Relaxed structures from a DFT study of the reaction Si3H8(g) → Si2H5* + SiH3* (dissociative adsorption; Si2H5 goes to the Ge rest atom and SiH3 to the Ge adatom) at an adatom and the nearest rest atom (bare Ge and bare Ge) on clean Ge(111)-2×2 with adatoms

They can include metastable forms and reference structures, such as a clean host or a free molecule. Learned potentials proposed many of the starting structures, and made any amorphous part.

A slab (Ge99H20Si3), relaxed in r2SCAN+rVV10 with the first 36 atoms held:
122
Lattice="13.8573 0 0 6.9286 12.0007 0 0 0 32.5" pbc="T T F"
H 0 0 6
H 6.929 0 6
H 3.464 2 6
H 10.393 2 6
H 6.929 4 6
H 13.857 4 6
H 3.464 6 6
H 10.393 6 6
H 6.929 8.001 6
H 13.857 8.001 6
H 10.393 10.001 6
H 17.322 10.001 6
Ge 0 0 7.54
Ge 6.929 0 7.54
Ge 3.464 2 7.54
Ge 10.393 2 7.54
Ge 6.929 4 7.54
Ge 13.857 4 7.54
Ge 3.464 6 7.54
Ge 10.393 6 7.54
Ge 6.929 8.001 7.54
Ge 13.857 8.001 7.54
Ge 10.393 10.001 7.54
Ge 17.322 10.001 7.54
Ge 2.309 0 8.357
Ge 9.238 0 8.357
Ge 5.774 2 8.357
Ge 12.703 2 8.357
Ge 2.309 4 8.357
Ge 9.238 4 8.357
Ge 5.774 6 8.357
Ge 12.703 6 8.357
Ge 9.238 8.001 8.357
Ge 16.167 8.001 8.357
Ge 5.774 10.001 8.357
Ge 12.703 10.001 8.357
Ge 2.305 0.008 10.808
Ge 5.773 2 10.76
Ge 12.71 2.001 10.807
Ge 2.305 3.994 10.808
Ge 9.232 4.009 10.808
Ge 5.782 6.001 10.807
Ge 12.702 6.002 10.76
Ge 9.233 7.993 10.808
Ge 16.162 8.01 10.807
Ge 5.774 10.002 10.759
Ge 12.71 10.001 10.808
Ge 16.161 11.995 10.808
Ge 4.631 0.019 11.597
Ge 8.06 2.001 11.598
Ge 4.631 3.981 11.596
Ge 11.559 4.021 11.594
Ge 14.989 6.001 11.595
Ge 4.631 8.021 11.594
Ge 11.558 7.98 11.596
Ge 8.06 10 11.596
Ge 18.488 11.981 11.595
Ge 1.154 2 11.667
Ge 8.082 6 11.671
Ge 15.011 10.002 11.67
Ge 4.66 0.073 14.048
Ge 4.661 3.928 14.047
Ge 11.589 4.077 14.045
Ge 14.925 6.004 14.046
Ge 11.589 7.926 14.046
Ge 18.518 8.077 14.044
Ge 7.996 10.001 14.046
Ge 18.519 11.927 14.045
Ge 7.997 2.003 14.05
Ge 15.008 2.002 14.141
Ge 8.081 6.001 14.148
Ge 15.01 10.003 14.145
Ge 10.395 2 14.471
Ge 17.321 6.002 14.472
Ge 10.39 9.997 14.476
Ge 0.004 0.007 15.001
Ge 3.453 2.001 14.993
Ge 6.931 4.006 15.011
Ge 13.86 3.996 14.998
Ge 10.384 6.001 15.003
Ge 6.93 7.995 15.004
Ge 13.859 8.009 15.003
Ge 17.313 10.002 14.999
Ge 13.86 11.996 15.005
Ge 10.389 2.025 16.862
Ge 17.317 6.029 16.862
Ge 10.386 10.022 16.867
Ge 6.847 0.144 17.51
Ge 3.612 2.015 17.487
Ge 6.839 3.866 17.517
Ge 13.77 4.155 17.499
Ge 10.557 6.01 17.506
Ge 13.764 7.865 17.504
Ge 6.839 8.151 17.506
Ge 17.488 10.014 17.5
Ge 20.697 11.863 17.503
Ge 9.299 0.105 18.016
Ge 12.601 2.008 18.023
Ge 9.288 3.917 18.041
Ge 16.216 4.111 18.012
Ge 5.659 6.007 18.041
Ge 16.21 7.928 18.028
Ge 9.287 8.1 18.02
Ge 12.589 10.007 18.036
Ge 9.285 11.922 18.036
Ge 5.751 1.997 18.732
Ge 12.7 6.005 18.76
Ge 19.627 10.007 18.76
Ge 10.407 2 19.457
Ge 17.305 6.007 19.458
Ge 10.391 10.009 19.464
H 2.745 2.181 20.536
H 7.876 0.533 20.924
H 4.256 3.798 21.503
H 11.641 11.6 21.484
H 7.429 2.812 21.6
Si 3.53 2.524 21.752
Si 7.274 1.384 21.982
Si 5.026 0.807 22.304
H 2.567 2.754 22.864
H 8.046 1.157 23.235
H 4.82 0.42 23.729

A slab (Ge99H20Si3), relaxed in r2SCAN+rVV10 with the first 36 atoms held:
122
Lattice="13.8573 0 0 6.9286 12.0007 0 0 0 32.5" pbc="T T F"
H 0 0 6
H 6.929 0 6
H 3.464 2 6
H 10.393 2 6
H 6.929 4 6
H 13.857 4 6
H 3.464 6 6
H 10.393 6 6
H 6.929 8.001 6
H 13.857 8.001 6
H 10.393 10.001 6
H 17.322 10.001 6
Ge 0 0 7.54
Ge 6.929 0 7.54
Ge 3.464 2 7.54
Ge 10.393 2 7.54
Ge 6.929 4 7.54
Ge 13.857 4 7.54
Ge 3.464 6 7.54
Ge 10.393 6 7.54
Ge 6.929 8.001 7.54
Ge 13.857 8.001 7.54
Ge 10.393 10.001 7.54
Ge 17.322 10.001 7.54
Ge 2.309 0 8.357
Ge 9.238 0 8.357
Ge 5.774 2 8.357
Ge 12.703 2 8.357
Ge 2.309 4 8.357
Ge 9.238 4 8.357
Ge 5.774 6 8.357
Ge 12.703 6 8.357
Ge 9.238 8.001 8.357
Ge 16.167 8.001 8.357
Ge 5.774 10.001 8.357
Ge 12.703 10.001 8.357
Ge 2.303 0.007 10.807
Ge 5.772 1.998 10.76
Ge 12.71 1.999 10.808
Ge 9.231 4.007 10.807
Ge 16.16 3.992 10.807
Ge 5.781 6 10.807
Ge 12.701 5.999 10.76
Ge 9.232 7.992 10.808
Ge 16.161 8.008 10.808
Ge 5.772 10 10.76
Ge 12.71 10 10.807
Ge 16.161 11.993 10.808
Ge 4.629 0.017 11.596
Ge 8.059 1.999 11.596
Ge 4.629 3.978 11.594
Ge 11.557 4.018 11.595
Ge 14.987 5.999 11.595
Ge 4.63 8.018 11.596
Ge 11.558 7.979 11.596
Ge 8.059 9.999 11.597
Ge 18.487 11.979 11.596
Ge 1.154 1.999 11.669
Ge 8.082 5.999 11.67
Ge 15.011 9.999 11.67
Ge 4.658 0.072 14.046
Ge 7.994 2.001 14.048
Ge 4.659 3.923 14.044
Ge 11.586 4.074 14.045
Ge 14.922 6 14.046
Ge 11.588 7.926 14.047
Ge 18.515 8.072 14.046
Ge 7.995 10 14.048
Ge 18.516 11.926 14.047
Ge 15.009 2 14.145
Ge 8.08 6.001 14.145
Ge 15.009 10.001 14.145
Ge 10.39 1.998 14.473
Ge 3.46 5.995 14.47
Ge 10.39 9.997 14.477
Ge 13.859 0.006 15.002
Ge 3.455 1.997 15.002
Ge 6.929 4.007 15.003
Ge 13.857 3.992 15
Ge 10.383 6 15.002
Ge 6.929 7.993 15.004
Ge 13.859 8.006 15.002
Ge 17.313 9.998 15.001
Ge 13.857 11.993 15.002
Ge 10.384 2.02 16.862
Ge 17.318 6.01 16.86
Ge 10.386 10.015 16.869
Ge 6.841 0.148 17.503
Ge 3.631 2.005 17.504
Ge 6.832 3.862 17.505
Ge 13.767 4.148 17.503
Ge 10.559 6.011 17.505
Ge 13.769 7.86 17.503
Ge 6.839 8.148 17.507
Ge 17.485 10.009 17.502
Ge 20.694 11.864 17.504
Ge 9.288 0.101 18.016
Ge 12.587 2.004 18.03
Ge 9.278 3.924 18.025
Ge 16.213 4.091 18.018
Ge 5.656 6.005 18.035
Ge 16.217 7.913 18.025
Ge 9.287 8.098 18.028
Ge 12.596 10.003 18.033
Ge 9.285 11.917 18.031
Ge 5.773 2.001 18.763
Ge 12.702 6.004 18.761
Ge 19.63 10.007 18.757
Ge 10.376 2.006 19.455
Ge 17.304 5.999 19.456
Ge 10.391 10.003 19.462
H 15.231 9.808 20.002
H 18.424 7.932 21.244
H 14.403 11.692 21.267
Si 15.168 10.419 21.359
H 18.063 11.737 21.352
H 14.431 9.477 22.244
Si 17.32 10.775 22.211
Si 18.542 8.795 22.45
H 6.121 9.084 22.691
H 18.003 8.034 23.611
H 17.177 11.395 23.559

A slab (Ge99H20Si3), relaxed in r2SCAN+rVV10 with the first 36 atoms held:
122
Lattice="13.8573 0 0 6.9286 12.0007 0 0 0 32.5" pbc="T T F"
H 0 0 6
H 6.929 0 6
H 3.464 2 6
H 10.393 2 6
H 6.929 4 6
H 13.857 4 6
H 3.464 6 6
H 10.393 6 6
H 6.929 8.001 6
H 13.857 8.001 6
H 10.393 10.001 6
H 17.322 10.001 6
Ge 0 0 7.54
Ge 6.929 0 7.54
Ge 3.464 2 7.54
Ge 10.393 2 7.54
Ge 6.929 4 7.54
Ge 13.857 4 7.54
Ge 3.464 6 7.54
Ge 10.393 6 7.54
Ge 6.929 8.001 7.54
Ge 13.857 8.001 7.54
Ge 10.393 10.001 7.54
Ge 17.322 10.001 7.54
Ge 2.309 0 8.357
Ge 9.238 0 8.357
Ge 5.774 2 8.357
Ge 12.703 2 8.357
Ge 2.309 4 8.357
Ge 9.238 4 8.357
Ge 5.774 6 8.357
Ge 12.703 6 8.357
Ge 9.238 8.001 8.357
Ge 16.167 8.001 8.357
Ge 5.774 10.001 8.357
Ge 12.703 10.001 8.357
Ge 2.306 0.008 10.807
Ge 5.774 2.001 10.76
Ge 12.711 2.001 10.807
Ge 2.305 3.994 10.807
Ge 9.233 4.01 10.807
Ge 5.783 6.002 10.808
Ge 12.701 6.002 10.759
Ge 9.233 7.994 10.808
Ge 16.162 8.01 10.807
Ge 5.774 10.002 10.76
Ge 12.711 10.002 10.808
Ge 16.163 11.996 10.807
Ge 4.631 0.02 11.598
Ge 8.06 2.001 11.596
Ge 4.631 3.981 11.595
Ge 11.559 4.021 11.595
Ge 14.989 6.001 11.592
Ge 4.631 8.022 11.596
Ge 11.559 7.982 11.595
Ge 8.061 10.001 11.596
Ge 18.488 11.982 11.597
Ge 1.156 2 11.668
Ge 8.084 6.001 11.671
Ge 15.013 10.003 11.668
Ge 4.661 0.075 14.049
Ge 7.999 2.004 14.047
Ge 4.663 3.928 14.046
Ge 11.589 4.076 14.045
Ge 14.926 6.004 14.042
Ge 11.591 7.928 14.045
Ge 18.518 8.077 14.047
Ge 7.999 10.004 14.047
Ge 18.52 11.929 14.047
Ge 1.156 2.001 14.143
Ge 8.084 6.004 14.147
Ge 15.013 10.006 14.143
Ge 10.395 2 14.478
Ge 3.465 6 14.468
Ge 10.395 9.999 14.478
Ge 0.005 0.009 15.004
Ge 3.458 2.002 15.003
Ge 6.934 4.009 15.003
Ge 13.862 3.994 14.993
Ge 10.388 6.002 15.003
Ge 6.932 7.997 15.002
Ge 13.863 8.012 14.995
Ge 17.315 10.003 15.003
Ge 13.862 11.998 15.004
Ge 10.379 2.03 16.868
Ge 17.302 6.022 16.858
Ge 10.38 10.02 16.87
Ge 6.841 0.156 17.508
Ge 3.632 2.014 17.505
Ge 6.837 3.867 17.505
Ge 13.775 4.152 17.493
Ge 10.564 6.013 17.503
Ge 13.769 7.869 17.494
Ge 6.842 8.153 17.504
Ge 17.489 10.015 17.505
Ge 20.695 11.864 17.507
Ge 9.289 0.106 18.024
Ge 12.593 2.011 18.023
Ge 9.284 3.929 18.046
Ge 16.218 4.101 18.025
Ge 5.655 6.01 18.004
Ge 16.213 7.925 18.031
Ge 9.289 8.098 18.03
Ge 12.592 10.009 18.026
Ge 9.286 11.923 18.035
Ge 5.772 2.011 18.766
Ge 12.718 6.007 18.751
Ge 19.63 10.006 18.765
Ge 10.393 2.009 19.462
Ge 17.321 6.009 19.452
Ge 10.392 10.004 19.463
H 10.415 6.027 20.484
H 7.013 4.864 20.76
H 7.047 7.285 20.809
Si 7.45 6.053 21.541
Si 9.765 5.952 21.821
H 9.539 2.829 22.335
H 11.802 3.61 22.595
H 10.253 7.107 22.624
Si 10.377 3.944 22.855
H 6.751 6.033 22.852
H 10.165 4.032 24.322
